Calculated properties

Calculations on CuMgSnVO6 (space group P21/c) with r2SCAN+U yield a density of 5.01 g/cm³.

With r²SCAN, we obtain for Ba2LiO6Tc (space group #225) an electronic permittivity by r2SCAN of 4.91.

Calculations on NaCd6Al5As4S8 (space group R3m) with r2SCAN+rVV10 yield a calculated band gap of 1.71 eV.

Calculations on FMn2N (space group #129) with r²SCAN yield a magnetic moment of 0.00 μB per atom.

Calculations on SrHfSnS5 (space group C2/m) with r²SCAN yield a formation energy of -1.38 eV per atom.

With r2SCAN+U, we obtain for BeAlVSiO6 (space group Pna21) a bulk modulus of 243 GPa.

With r²SCAN, we obtain for HfPt6Y (space group #166) a magnetic moment of 0.00 μB per atom.

Calculations on Ga5RuO4 (space group C2/m) with r²SCAN yield a volume of 12.1 Å³ per atom.

Calculations on As3Co2Nb (space group #62) with r2SCAN+rVV10 yield a formation energy of -0.37 eV per atom.

Calculations on Fe3Ni3Sb4 (space group #6) with r2SCAN+rVV10 yield a formation energy of -0.15 eV per atom.

Calculations on N4TaTbTi (space group #61) with r²SCAN (remark: 4f moments left out) yield a magnetic moment of 0.00 μB per atom.

Calculations on O5VZn3 (space group #2) with r2SCAN+U+rVV10 yield a volume of 11.7 Å³ per atom.

Calculations on MgSb2SiTe6 (space group #143) (without spin polarization) with r2SCAN+rVV10 yield a density of 5.54 g/cm³, a cohesive energy of 2.99 eV/atom and a states at Fermi level of 0.219 per eV per atom.

Calculations on BaMn2NP (space group #107) with r²SCAN yield a magnetic moment of 0.00 μB per atom.

With r2SCAN+U, we obtain for Li4Nb2Ni3O16Pb3 (space group #1) a formation energy of -1.83 eV per atom.

With r2SCAN+rVV10, we obtain for At2Cd (space group #137) a volume of 43.5 Å³ per atom.

Calculations on ordered ZnZr0.5Ti0.5Te3 (space group #6) with r2SCAN+rVV10 yield a magnetic moment of 0.00 μB per atom.

Calculations on AlCdGaP4Sn (space group #82) with HSE06 yield a calculated band gap of 1.83 eV.

With r²SCAN, we obtain for Fe2RhTa (space group #129) a volume of 13.8 Å³ per atom.

With r²SCAN, we obtain for ZrB3 (space group P63/mmc) a magnetic moment of 0.00 μB per atom.

With r²SCAN, we obtain for AlO8RbSe2 (space group #147) a volume of 14.9 Å³ per atom.

With r2SCAN+rVV10, we obtain for K2TiO3 (space group Cmcm) a volume of 15.6 Å³ per atom.

Calculations on PrH3 (space group C2/m) with r²SCAN yield a formation energy of -0.61 eV per atom.

With r²SCAN, we obtain for Ge3InN5 (space group #4) a density of 5.63 g/cm³, an energy above competing phases of 73 meV/atom and a cohesive energy of 4.30 eV/atom.